Relaxed structures from a DFT study of pyridine adsorbed on diamond(111), with one H on each top C atom

They can include metastable forms and reference structures, such as a clean host or a free molecule. Learned potentials proposed many of the starting structures, and made any amorphous part.

A slab (C101H37N), relaxed in r2SCAN+rVV10 with the first 48 atoms held:
139
Lattice="10.0616 0 0 -5.0308 8.7136 0 0 0 28" pbc="T T F"
H 1.258 0.726 5
H 3.773 0.726 5
H 6.288 0.726 5
H 8.804 0.726 5
H 0 2.905 5
H 2.515 2.905 5
H 5.031 2.905 5
H 7.546 2.905 5
H -1.258 5.083 5
H 1.258 5.083 5
H 3.773 5.083 5
H 6.288 5.083 5
H -2.515 7.261 5
H 0 7.261 5
H 2.515 7.261 5
H 5.031 7.261 5
C 1.258 0.726 6.101
C 3.773 0.726 6.101
C 6.288 0.726 6.101
C 8.804 0.726 6.101
C 0 2.905 6.101
C 2.515 2.905 6.101
C 5.031 2.905 6.101
C 7.546 2.905 6.101
C -1.258 5.083 6.101
C 1.258 5.083 6.101
C 3.773 5.083 6.101
C 6.288 5.083 6.101
C -2.515 7.261 6.101
C 0 7.261 6.101
C 2.515 7.261 6.101
C 5.031 7.261 6.101
C 0 0 6.615
C 2.515 0 6.615
C 5.031 0 6.615
C 7.546 0 6.615
C -1.258 2.178 6.615
C 1.258 2.178 6.615
C 3.773 2.178 6.615
C 6.288 2.178 6.615
C -2.515 4.357 6.615
C 0 4.357 6.615
C 2.515 4.357 6.615
C 5.031 4.357 6.615
C -3.773 6.535 6.615
C -1.258 6.535 6.615
C 1.258 6.535 6.615
C 3.773 6.535 6.615
C 0 0 8.155
C 2.515 0 8.155
C 5.031 0 8.155
C 7.546 0 8.155
C -1.258 2.178 8.155
C 1.258 2.178 8.156
C 3.773 2.179 8.156
C 6.288 2.178 8.155
C -2.515 4.357 8.156
C 0 4.357 8.156
C 2.515 4.357 8.155
C 5.031 4.357 8.156
C -3.773 6.535 8.156
C -1.258 6.535 8.156
C 1.258 6.535 8.155
C 3.773 6.535 8.155
C 0 1.452 8.668
C 2.515 1.452 8.668
C 5.031 1.452 8.668
C 7.546 1.452 8.668
C -1.258 3.631 8.668
C 1.258 3.631 8.668
C 3.773 3.631 8.668
C 6.288 3.631 8.668
C -2.515 5.809 8.668
C 0 5.809 8.668
C 2.515 5.809 8.668
C 5.031 5.809 8.668
C -3.773 7.987 8.667
C -1.258 7.987 8.667
C 1.258 7.987 8.668
C 3.773 7.987 8.668
C 0 1.452 10.215
C 2.515 1.453 10.216
C 5.031 1.452 10.215
C 7.546 1.452 10.215
C -1.258 3.631 10.216
C 1.258 3.631 10.216
C 3.773 3.631 10.216
C 6.288 3.631 10.216
C -2.516 5.809 10.216
C 0.001 5.809 10.216
C 2.515 5.809 10.215
C 5.03 5.809 10.215
C -3.773 7.987 10.215
C -1.258 7.987 10.215
C 1.258 7.987 10.214
C 3.773 7.987 10.214
C 1.257 0.726 10.702
C 3.773 0.726 10.702
C 6.288 0.726 10.702
C 8.804 0.726 10.701
C 0 2.905 10.702
C 2.515 2.905 10.704
C 5.03 2.905 10.702
C 7.546 2.904 10.702
C -1.257 5.083 10.702
C 1.258 5.083 10.704
C 3.773 5.083 10.704
C 6.288 5.083 10.702
C -2.515 7.261 10.702
C 0 7.261 10.702
C 2.515 7.261 10.703
C 5.031 7.261 10.701
H 1.257 0.726 11.807
H 3.774 0.726 11.807
H 6.289 0.725 11.805
H 8.803 0.725 11.805
H 0.001 2.905 11.807
H 2.515 2.908 11.808
H 5.03 2.905 11.807
H 7.546 2.903 11.807
H -1.257 5.083 11.807
H 1.263 5.082 11.807
H 3.768 5.082 11.807
H 6.287 5.083 11.807
H -2.515 7.262 11.807
H 0.001 7.262 11.806
H 2.515 7.261 11.805
H 5.03 7.262 11.805
N 2.476 5.946 14.392
H 4.533 5.993 14.395
H 0.425 6.121 14.385
C 3.635 6.606 14.419
C 1.359 6.676 14.415
C 7.592 0.023 14.49
H 7.625 1.107 14.518
C 3.732 7.992 14.468
C 1.347 8.065 14.464
H 4.702 8.474 14.479
H 0.407 8.604 14.47

A slab (C101H37N), relaxed in r2SCAN+rVV10 with the first 48 atoms held:
139
Lattice="10.0616 0 0 -5.0308 8.7136 0 0 0 28" pbc="T T F"
H 1.258 0.726 5
H 3.773 0.726 5
H 6.288 0.726 5
H 8.804 0.726 5
H 0 2.905 5
H 2.515 2.905 5
H 5.031 2.905 5
H 7.546 2.905 5
H -1.258 5.083 5
H 1.258 5.083 5
H 3.773 5.083 5
H 6.288 5.083 5
H -2.515 7.261 5
H 0 7.261 5
H 2.515 7.261 5
H 5.031 7.261 5
C 1.258 0.726 6.101
C 3.773 0.726 6.101
C 6.288 0.726 6.101
C 8.804 0.726 6.101
C 0 2.905 6.101
C 2.515 2.905 6.101
C 5.031 2.905 6.101
C 7.546 2.905 6.101
C -1.258 5.083 6.101
C 1.258 5.083 6.101
C 3.773 5.083 6.101
C 6.288 5.083 6.101
C -2.515 7.261 6.101
C 0 7.261 6.101
C 2.515 7.261 6.101
C 5.031 7.261 6.101
C 0 0 6.615
C 2.515 0 6.615
C 5.031 0 6.615
C 7.546 0 6.615
C -1.258 2.178 6.615
C 1.258 2.178 6.615
C 3.773 2.178 6.615
C 6.288 2.178 6.615
C -2.515 4.357 6.615
C 0 4.357 6.615
C 2.515 4.357 6.615
C 5.031 4.357 6.615
C -3.773 6.535 6.615
C -1.258 6.535 6.615
C 1.258 6.535 6.615
C 3.773 6.535 6.615
C 0 0 8.156
C 2.515 0 8.155
C 5.031 0 8.155
C 7.546 0 8.155
C -1.258 2.178 8.155
C 1.258 2.178 8.155
C 3.773 2.178 8.155
C 6.288 2.178 8.155
C -2.515 4.357 8.155
C 0 4.357 8.155
C 2.515 4.357 8.155
C 5.031 4.357 8.155
C -3.773 6.535 8.155
C -1.258 6.535 8.156
C 1.258 6.535 8.155
C 3.773 6.535 8.155
C 0 1.452 8.668
C 2.515 1.452 8.668
C 5.031 1.452 8.668
C 7.546 1.452 8.668
C -1.258 3.631 8.668
C 1.258 3.631 8.668
C 3.773 3.631 8.668
C 6.288 3.631 8.668
C -2.516 5.809 8.668
C 0 5.809 8.668
C 2.515 5.809 8.668
C 5.031 5.809 8.668
C -3.773 7.987 8.668
C -1.258 7.987 8.668
C 1.258 7.987 8.668
C 3.773 7.987 8.668
C 0 1.452 10.216
C 2.515 1.452 10.215
C 5.031 1.453 10.214
C 7.546 1.452 10.215
C -1.258 3.631 10.215
C 1.258 3.631 10.215
C 3.773 3.631 10.214
C 6.288 3.631 10.215
C -2.516 5.809 10.216
C 0 5.809 10.216
C 2.516 5.809 10.215
C 5.031 5.809 10.215
C -3.773 7.987 10.216
C -1.258 7.987 10.215
C 1.258 7.987 10.215
C 3.773 7.987 10.216
C 1.258 0.726 10.702
C 3.773 0.726 10.702
C 6.288 0.726 10.702
C 8.803 0.726 10.702
C 0 2.905 10.702
C 2.515 2.905 10.701
C 5.031 2.905 10.703
C 7.546 2.905 10.702
C -1.258 5.083 10.702
C 1.258 5.083 10.702
C 3.773 5.083 10.703
C 6.288 5.083 10.704
C -2.515 7.261 10.703
C 0 7.262 10.702
C 2.515 7.261 10.702
C 5.031 7.261 10.704
H 1.259 0.726 11.807
H 3.773 0.727 11.806
H 6.288 0.727 11.806
H 8.803 0.726 11.807
H 0 2.905 11.807
H 2.517 2.905 11.805
H 5.03 2.905 11.805
H 7.545 2.904 11.805
H -1.259 5.082 11.807
H 1.259 5.082 11.807
H 3.778 5.084 11.806
H 6.283 5.084 11.807
H -2.516 7.261 11.807
H 0 7.262 11.807
H 2.516 7.261 11.807
H 5.031 7.257 11.808
C 6.163 3.564 14.414
C 3.889 3.678 14.41
H 7.108 4.101 14.38
H 3.003 4.306 14.374
N 5.061 4.316 14.379
C 4.921 1.527 14.512
H 7.079 1.621 14.499
H 2.784 1.835 14.489
C 6.148 2.176 14.481
C 3.765 2.295 14.476
H 4.867 0.445 14.555

A slab (C101H37N), relaxed in r2SCAN+rVV10 with the first 48 atoms held:
139
Lattice="10.0616 0 0 -5.0308 8.7136 0 0 0 28" pbc="T T F"
H 1.258 0.726 5
H 3.773 0.726 5
H 6.288 0.726 5
H 8.804 0.726 5
H 0 2.905 5
H 2.515 2.905 5
H 5.031 2.905 5
H 7.546 2.905 5
H -1.258 5.083 5
H 1.258 5.083 5
H 3.773 5.083 5
H 6.288 5.083 5
H -2.515 7.261 5
H 0 7.261 5
H 2.515 7.261 5
H 5.031 7.261 5
C 1.258 0.726 6.101
C 3.773 0.726 6.101
C 6.288 0.726 6.101
C 8.804 0.726 6.101
C 0 2.905 6.101
C 2.515 2.905 6.101
C 5.031 2.905 6.101
C 7.546 2.905 6.101
C -1.258 5.083 6.101
C 1.258 5.083 6.101
C 3.773 5.083 6.101
C 6.288 5.083 6.101
C -2.515 7.261 6.101
C 0 7.261 6.101
C 2.515 7.261 6.101
C 5.031 7.261 6.101
C 0 0 6.615
C 2.515 0 6.615
C 5.031 0 6.615
C 7.546 0 6.615
C -1.258 2.178 6.615
C 1.258 2.178 6.615
C 3.773 2.178 6.615
C 6.288 2.178 6.615
C -2.515 4.357 6.615
C 0 4.357 6.615
C 2.515 4.357 6.615
C 5.031 4.357 6.615
C -3.773 6.535 6.615
C -1.258 6.535 6.615
C 1.258 6.535 6.615
C 3.773 6.535 6.615
C 0 0 8.155
C 2.515 0 8.155
C 5.031 0 8.156
C 7.546 0 8.155
C -1.258 2.178 8.156
C 1.258 2.178 8.156
C 3.773 2.178 8.156
C 6.288 2.178 8.155
C -2.515 4.357 8.155
C 0 4.357 8.156
C 2.515 4.357 8.156
C 5.031 4.357 8.155
C -3.773 6.535 8.155
C -1.258 6.535 8.156
C 1.258 6.535 8.156
C 3.773 6.535 8.155
C 0 1.452 8.668
C 2.515 1.452 8.668
C 5.031 1.452 8.668
C 7.546 1.452 8.668
C -1.258 3.631 8.668
C 1.258 3.631 8.668
C 3.773 3.63 8.668
C 6.288 3.631 8.668
C -2.515 5.809 8.668
C 0 5.809 8.668
C 2.515 5.809 8.668
C 5.031 5.809 8.668
C -3.773 7.987 8.668
C -1.258 7.987 8.668
C 1.258 7.987 8.668
C 3.773 7.987 8.668
C 0 1.452 10.215
C 2.515 1.452 10.216
C 5.03 1.452 10.216
C 7.546 1.452 10.215
C -1.258 3.631 10.216
C 1.258 3.63 10.216
C 3.773 3.631 10.215
C 6.288 3.631 10.215
C -2.516 5.81 10.215
C 0 5.809 10.216
C 2.516 5.809 10.215
C 5.031 5.809 10.214
C -3.773 7.988 10.215
C -1.258 7.988 10.215
C 1.258 7.987 10.215
C 3.773 7.987 10.214
C 1.258 0.726 10.705
C 3.772 0.726 10.704
C 6.289 0.726 10.702
C 8.804 0.726 10.702
C 0 2.904 10.703
C 2.515 2.904 10.703
C 5.031 2.905 10.702
C 7.546 2.904 10.702
C -1.258 5.083 10.702
C 1.258 5.083 10.702
C 3.773 5.083 10.702
C 6.288 5.083 10.701
C -2.516 7.262 10.703
C 0 7.262 10.702
C 2.516 7.261 10.702
C 5.031 7.261 10.703
H 1.261 0.723 11.807
H 3.769 0.724 11.808
H 6.289 0.726 11.807
H 8.804 0.724 11.805
H 0.001 2.903 11.808
H 2.515 2.902 11.807
H 5.03 2.905 11.807
H 7.546 2.904 11.807
H -1.259 5.084 11.807
H 1.259 5.083 11.807
H 3.775 5.084 11.806
H 6.288 5.084 11.805
H -2.517 7.266 11.805
H -0.001 7.262 11.807
H 2.517 7.261 11.806
H 5.031 7.261 11.805
H -0.347 0.923 14.367
H -2.665 6.551 14.377
C -3.708 6.854 14.413
N -3.938 8.168 14.372
C 4.85 8.564 14.408
H 5.598 4.844 14.515
C 5.348 5.898 14.492
C 4.028 6.326 14.529
C 3.773 7.689 14.487
H 2.76 8.073 14.506
H 3.215 5.611 14.582

A slab (C101H37N), relaxed in r2SCAN+rVV10 with the first 48 atoms held:
139
Lattice="10.0616 0 0 -5.0308 8.7136 0 0 0 28" pbc="T T F"
H 1.258 0.726 5
H 3.773 0.726 5
H 6.288 0.726 5
H 8.804 0.726 5
H 0 2.905 5
H 2.515 2.905 5
H 5.031 2.905 5
H 7.546 2.905 5
H -1.258 5.083 5
H 1.258 5.083 5
H 3.773 5.083 5
H 6.288 5.083 5
H -2.515 7.261 5
H 0 7.261 5
H 2.515 7.261 5
H 5.031 7.261 5
C 1.258 0.726 6.101
C 3.773 0.726 6.101
C 6.288 0.726 6.101
C 8.804 0.726 6.101
C 0 2.905 6.101
C 2.515 2.905 6.101
C 5.031 2.905 6.101
C 7.546 2.905 6.101
C -1.258 5.083 6.101
C 1.258 5.083 6.101
C 3.773 5.083 6.101
C 6.288 5.083 6.101
C -2.515 7.261 6.101
C 0 7.261 6.101
C 2.515 7.261 6.101
C 5.031 7.261 6.101
C 0 0 6.615
C 2.515 0 6.615
C 5.031 0 6.615
C 7.546 0 6.615
C -1.258 2.178 6.615
C 1.258 2.178 6.615
C 3.773 2.178 6.615
C 6.288 2.178 6.615
C -2.515 4.357 6.615
C 0 4.357 6.615
C 2.515 4.357 6.615
C 5.031 4.357 6.615
C -3.773 6.535 6.615
C -1.258 6.535 6.615
C 1.258 6.535 6.615
C 3.773 6.535 6.615
C 0 0 8.155
C 2.515 0 8.155
C 5.031 0 8.155
C 7.546 0 8.155
C -1.258 2.178 8.155
C 1.258 2.178 8.155
C 3.773 2.178 8.156
C 6.288 2.178 8.155
C -2.515 4.357 8.155
C 0 4.357 8.155
C 2.515 4.357 8.155
C 5.031 4.357 8.155
C -3.773 6.535 8.155
C -1.258 6.535 8.155
C 1.258 6.535 8.155
C 3.773 6.535 8.155
C 0 1.452 8.668
C 2.515 1.452 8.668
C 5.031 1.452 8.668
C 7.546 1.452 8.668
C -1.258 3.631 8.668
C 1.258 3.631 8.668
C 3.773 3.631 8.668
C 6.288 3.631 8.668
C -2.516 5.809 8.668
C 0 5.809 8.668
C 2.515 5.809 8.668
C 5.031 5.809 8.668
C -3.773 7.987 8.668
C -1.258 7.987 8.668
C 1.258 7.987 8.668
C 3.773 7.987 8.668
C 0 1.452 10.215
C 2.515 1.452 10.216
C 5.031 1.453 10.216
C 7.546 1.453 10.215
C -1.258 3.631 10.214
C 1.258 3.631 10.215
C 3.773 3.631 10.216
C 6.288 3.631 10.214
C -2.516 5.808 10.215
C 0 5.809 10.214
C 2.515 5.809 10.215
C 5.031 5.809 10.216
C -3.773 7.987 10.215
C -1.258 7.987 10.215
C 1.257 7.987 10.215
C 3.773 7.987 10.216
C 1.258 0.726 10.702
C 3.773 0.726 10.702
C 6.289 0.726 10.702
C 8.804 0.726 10.702
C 0 2.904 10.701
C 2.515 2.905 10.702
C 5.031 2.905 10.703
C 7.546 2.905 10.702
C -1.258 5.083 10.703
C 1.257 5.083 10.702
C 3.773 5.083 10.703
C 6.289 5.083 10.704
C -2.515 7.261 10.701
C 0 7.261 10.701
C 2.515 7.261 10.702
C 5.031 7.261 10.702
H 1.257 0.726 11.807
H 3.773 0.725 11.807
H 6.289 0.727 11.807
H 8.804 0.728 11.807
H -0.002 2.905 11.805
H 2.515 2.905 11.807
H 5.034 2.907 11.808
H 7.543 2.908 11.805
H -1.258 5.082 11.805
H 1.256 5.082 11.805
H 3.775 5.082 11.807
H 6.29 5.078 11.807
H -2.514 7.26 11.805
H -0.001 7.26 11.805
H 2.514 7.261 11.807
H 5.032 7.26 11.807
H 8.288 2.671 14.376
C -1.533 3.73 14.412
N -2.571 4.567 14.372
C -2.299 5.873 14.408
H -3.157 6.54 14.368
H 0.592 3.416 14.512
C -0.209 4.145 14.49
C 0.057 5.507 14.527
C -1.012 6.392 14.485
H -0.856 7.464 14.504
H 1.076 5.871 14.579
